Simulation summary

formula; space group; system; functional; remark; result
(100) K2MgSnTe4 surface; I-42m; thickness t = 17.1 Å; r2SCAN; -; surface energy 0.20 J/m²
Cr3Si; Pm-3n; Ge substituting for Cr, 1 in 24; HSE06; -; substitution energy 1.15 eV
Sr2CaZn3Sn4; P-4m2; neutral tin vacancy (site 1 of 3), pure-element reservoirs, 30-atom supercell; PBEsol; -; defect formation energy 0.97 eV
Ba4HfO6; R-3c; hafnium-site antimony, sublattice concentration 1/4; r²SCAN+rVV10; -; "net spin moment of the cell 1 μB; largest spin moment on one atom 0.187 μB"
rhombohedral lanthanum gallate; R-3c; gallium-site titanium, Ti doping level: 25%; r2SCAN; -; "net spin moment of the cell 1 μB; largest spin moment on one atom 0.673 μB"
Y11ScPd2Ni2; P1; near pair; HSE06; doubtful: it includes the strain energy of another functional's geometry; interaction energy of the pair (negative for attraction) -0.083 eV
(11-20) ScIn3GaN5 surface; R3m; thickness t = 6.9 Å; rMS-RPBEl; -; electron affinity 3.63 eV
Ta2SnTe6; C2/m; -; r²SCAN+rVV10; -; "lattice constant a 17.82 Å; lattice constant b 3.753 Å; lattice constant c 8.154 Å; density 7.877 g/cm³; mean distance to the nearest neighbour 2.816 Å; β of the conventional cell 105.6 °"
(100) SrNiGe2 surface; Cmmm; thickness t = 8.3 Å; HSEsol; -; calculated band gap 0.00 eV
(0001) calcium iridate surface; R-3; thickness t = 4.8 Å; optB88-vdW; -; work function 1.57 eV
SnGe2Si4C3; Cm; -; HSE06; -; calculated band gap 0.00 eV
Cd5HgS2Te4; P3m1; -; HSE06; -; "calculated widest gap near the Fermi level 0.745 eV; calculated gap between filled and empty levels 0.745 eV"
Ti2TaMo2; R-3m; neutral tantalum-on-titanium antisite, 35-atom simulation cell; r2SCAN; -; "mean outward shift of the defect site's first shell of neighbours 0.007 Å; largest shift of a host atom 0.015 Å"
Ba2Zn3In2; C2/m; -; r²SCAN+SOC; -; density of states within about 0.4 eV of the Fermi level 0.671 states/eV per atom
(001) HfTiCu surface; P4/nmm; thickness t = 10.6 Å; r²SCAN+D3(BJ)-ATM; -; work function 4.07 eV
Ni3Ga2Al; P-3m1; -; r²SCAN-L; -; density of states within about 0.4 eV of the Fermi level 0.452 states/eV per atom
CaY2Cu6; P6/mmm; neutral yttrium vacancy, pure-element reservoirs, 27-atom supercell; PET-MAD-S 1.6 (machine-learned potential); -; defect formation energy 3.50 eV
HfIrSb; P-42m; -; LAK; -; density of states within about 0.4 eV of the Fermi level 0.206 states/eV per atom
(100) IrCu3 surface; P4/nmm; thickness t = 8.0 Å; SG4; -; work function 4.62 eV
LaScBi2O6; R3; bismuth-site tin (site 2 of 2), sublattice concentration 1/6; r2SCAN; -; "mean distance from the doped site to its 6 nearest neighbours 2.093 Å; change in volume per atom -4.178 %"
diphosphorus trisulfide; Pmn2_1; sheet, 2 ML; r²SCAN+D3(BJ); -; electron affinity 3.66 eV
(11-20) La2AsTe surface; R-3m; thickness t = 11.0 Å; r²SCAN+SOC; -; density of states within about 0.2 eV of the Fermi level 0.459 states/eV per atom
V3S2; I4/mmm; sheet, 1L; r²SCAN+D3(BJ); -; "mean distance to the nearest neighbour 2.406 Å; height between the outermost atoms 4.894 Å; lattice constant a 3.076 Å"
Ca5Mg; P-62m; neutral calcium vacancy (next to 9 Ca and 3 Mg), 36-atom host supercell, Mg-rich regime; LDA; doubtful: it includes the strain energy of another functional's geometry; defect formation energy 1.08 eV